{"formula": "TiSi2", "sg": "Fddd", "case": "point defect B_Si, a < b < c", "xc": "RPBE", "remark": "not checked against measurements", "formation energy above that of the most favorable B site, at the Ti-rich extreme where the formation energy of a native defect falls to zero [eV]": 0.28, "formation energy above that of the most favorable B site, at the Si-rich extreme where the formation energy of a native defect falls to zero [eV]": 1.96, "E_f − E_f,min for B sites at mid-range chemical potentials [eV]": 1.12}
{"formula": "a-Ga-Zn-O (cation ratio Ga:Zn = 1:5)", "case": "Zn atom (neighbours O at 1.97, 1.98, 1.99 and 2.00 Å; nearest metal Zn at 2.74 Å; 4.61 Å from the defect) at an O vacancy (charge +1; the missing O was bonded to 1 Ga and 2 Zn; nearest metals Ga at 1.8 Å, Zn at 1.9 Å, Zn at 2.0 Å, Zn at 3.2 Å and Ga at 3.2 Å)", "xc": "LAK on r2SCAN geometries", "remark": "a learned potential made the glass; this form is never the stable one in HSE06", "integrated s spin density within the atom's PAW sphere [electrons]": 0.002, "l = 1 projected spin population in the atom's PAW augmentation sphere [electrons]": 0.003, "d contribution to the atomic spin moment inside the PAW sphere [electrons]": 0.002}
{"formula": "aqueous cleavage of the Si-H bond of Si(NH2)3-H (a cluster model of hydrogen-rich nitride or polysilazane) by water", "case": "associative route in pure H₂O, 3 explicit waters in addition to the reactants", "xc": "B3LYP-D4/C-PCM", "remark": "this method missed its lab check; probably overstates the barrier, as another protonated group would leave first", "Gibbs free energy at 25 °C of the upper point relative to the lower point (points taken from the ωB97M-V barrier) [kJ mol⁻¹]": 98.4}
{"formula": "H2O2 on the bare (101) surface of anatase TiO2", "case": "adsorbed without dissociation, 0.86/nm²", "xc": "r2SCAN+rVV10", "slab deformation energy [eV]": 0.24, "adsorbate strain energy (distortion/interaction analysis) [eV]": 0.09, "interaction energy of the deformed adsorbate and surface [eV]": -1.42, "nonlocal correlation contribution to the adsorption energy (dispersion) [eV]": -0.17, "adsorption-induced change in zero-point energy [eV]": 0.08, "highest-frequency harmonic mode of the adsorbate [1/cm]": 3575}
{"formula": "polar orthorhombic (Pca21) Hf0.5Zr0.5O2 with Si on 3.12% of the cation sites and uncompensated vacancies on 1.56% of the O sites", "case": "stress-free, one quasi-random Zr16Hf15SiO63 cell, uniform polarization reversal through the tetragonal structure", "xc": "GGA-PBEsol", "remark": "the same calculation in r2SCAN+rVV10 missed its lab check; real films switch at far lower fields", "Ec,int from the path's maximum slope, forward direction [MV/cm]": 9.7, "intrinsic switching field from the maximum slope of the energy path, backward [MV/cm]": 8.1}
{"formula": "amorphous Al2O3 surface with an OH density of 7.2 nm⁻²", "case": "reaction [C4H12NSi]* + Ru(tmm)(CO)3 → [C4H12NSi]Ru(tmm)(CO)2* + CO (Ru(tmm)(CO)3 = tricarbonyl(trimethylenemethane)ruthenium) at a full inhibitor layer of bis(dimethylamino)dimethylsilane (bound by SiMe2(NMe2)2 + H* → SiC4H12N* + C2H7N; 1.8 per nm²), 1.11 nm² surface unit cell, gas-phase pressure of 10 Pa", "xc": "transition-state theory on optB88-vdW//r2SCAN+rVV10", "remark": "not checked against measurements; an unconfirmed saddle; one patch of a glass that a learned potential made; the slab has a lower form; with estimated vibrations", "Arrhenius Ea of the reaction from the adsorbed state at 250 °C [eV]": 1.94, "log k (base 10, k in s⁻¹) for the surface reaction from the adsorbed state at 250 °C": -6.8, "log10 kr (reverse reaction, kr in s⁻¹) at 250 °C": 6.8, "log10 of the probability of reaction per gas-surface collision at 250 °C": -18.5}
{"formula": "amorphous In-Ga oxide (In:Ga = 3:1)", "case": "In atom (bonded to 6 O; 2.88 Å from the defect) at interstitial H (charge +1; as a hydroxyl; nearest metals In at 2.4 Å, Ga at 2.7 Å, In at 2.7 Å, In at 2.8 Å and In at 2.9 Å)", "xc": "LAK on r2SCAN geometries", "remark": "such values missed their lab check, which had only other elements; a learned potential made the glass", "indium-115 quadrupolar coupling C_Q [MHz]": -347}
{"formula": "D022 HfGa3", "xc": "GGA-PBEsol", "remark": "not checked against measurements", "ballistic-limit conductance per cross-sectional area, current crossing the (001) plane [×10¹⁵ S/m²]": 0.467, "ballistic-limit conductance per cross-sectional area, current crossing the (100) plane [×10¹⁵ S/m²]": 0.532, "ballistic-limit conductance per cross-sectional area, current crossing the (110) plane [×10¹⁵ S/m²]": 0.483, "ballistic-limit conductance per cross-sectional area, current crossing the (101) plane [×10¹⁵ S/m²]": 0.531, "ballistic-limit conductance per cross-sectional area, current crossing the (111) plane [×10¹⁵ S/m²]": 0.488, "ballistic conductance per area, mean over all planes [×10¹⁵ S/m²]": 0.504}
{"formula": "the gas-phase reaction WF4 + NH3 → WF3(NH2) + HF", "xc": "transition-state theory on r2SCAN-D4//PBE0-D3(BJ)", "remark": "not checked against measurements; the saddle lies below the separated products; the program warned about an electronic state; the barrier from the reactants' complex may be much higher", "log10 of the pseudo-first-order rate constant in s⁻¹ at 100 Pa of co-reactant and 200 °C": -2.3, "log10 of the pseudo-first-order rate constant in s⁻¹ at 100 Pa of co-reactant and 300 °C": -1.4, "log10 of the pseudo-first-order rate constant in s⁻¹ at 100 Pa of co-reactant and 400 °C": -0.7}
{"formula": "a 5-layer stack of WS2 in AbA BcB CbC BcB CaC stacking", "case": "sites lettered from the bottom, anions in capitals", "xc": "r2SCAN+rVV10", "remark": "not checked against measurements", "⟨φ⟩_2 − ⟨φ⟩_1 (layer averages of the electrostatic potential at the atoms, numbered from the lowest layer) [mV]": -47.1, "number of electrons transferred per unit area from layer 1 to layer 2 above it [×10¹² cm⁻²]": 1.66, "⟨φ⟩_3 − ⟨φ⟩_2 (layer averages of the electrostatic potential at the atoms, numbered from the lowest layer) [mV]": -0.3, "number of electrons transferred per unit area from layer 2 to layer 3 above it [×10¹² cm⁻²]": -0.02, "⟨φ⟩_4 − ⟨φ⟩_3 (layer averages of the electrostatic potential at the atoms, numbered from the lowest layer) [mV]": 0.0, "number of electrons transferred per unit area from layer 3 to layer 4 above it [×10¹² cm⁻²]": -0.03}
{"formula": "Ru (0001), bare", "case": "reaction SiH2(NEt2)2 → SiH(NEt2)2* + H* (SiH2(NEt2)2 = bis(diethylamino)silane) at a full inhibitor layer of (dimethylamino)trimethylsilane (bound by SiMe3(NMe2) → SiC5H14N* + ½ H2; 1.9 per nm²), less one molecule per cell,, 1.57 nm² surface unit cell, gas-phase pressure of 10 Pa", "xc": "transition-state theory on r2SCAN+rVV10", "remark": "not checked against measurements; assumes that the H is carried off; the inhibitors move aside, over an unknown barrier; with estimated vibrations", "log10(r_net / s⁻¹) per site at 150 °C, competing reactions neglected": 4.3, "log10(r_net / s⁻¹) per site at 250 °C, competing reactions neglected": 4.2, "log10(r_net / s⁻¹) per site at 350 °C, competing reactions neglected": 4.2}
{"formula": "hydroxyl-terminated monoclinic HfO2(-111) with 2.3 terminal and 2.3 bridged OH per nm² plus 2.3 coadsorbed H2O per nm²", "case": "band of the O-H stretch of hydrogen-bonded OH bonded to two Hf (3 modes per cell), supercell cross-section 1.3 nm²", "xc": "GGA-PBEsol", "remark": "such values missed their lab check in r2SCAN+rVV10", "intensity-weighted band centre (harmonic) [1/cm]": 3353}
{"formula": "wurtzite GaN with B on 12.5% of the cation sites", "case": "stress-free, one quasi-random Ga42B6N48 cell", "xc": "r2SCAN+rVV10", "remark": "not checked against measurements", "static relative permittivity εr normal to c at constant strain": 9.95, "ε∥(0) for E ∥ c at fixed strain": 11.44}
{"formula": "ZB Al0.67Sc0.33N containing silicon dopants on 6.25% of cation sites and compensating cation vacancies at a site fraction of 2.08%", "case": "fully relaxed Al28Sc16Si3N48 supercell, one special quasi-random structure", "xc": "r2SCAN+rVV10", "remark": "not checked against measurements", "a lattice parameter [Å]": 4.523}
{"formula": "SiI3OH on Si-terminated Mo3Si(110)", "xc": "rev-vdW-DF2", "shortest silicon-silicon bond from adsorbate to surface [Å]": 2.45, "shortest interfacial I–Mo bond, adsorbate I to surface Mo [Å]": 2.87, "O–H bond distance in the adsorbate [Å]": 0.97, "O–Si bond distance in the adsorbate [Å]": 1.66, "d_max(Si-I) within the adsorbate [Å]": 2.81}
{"formula": "NiSi", "sg": "Pnma", "case": "Co on Si's site", "xc": "RPBE + defect scattering theory", "remark": "not checked against measurements; the functionals differ widely", "Δρ0,avg/c in the dilute limit [μΩ cm per at.%]": 10.8}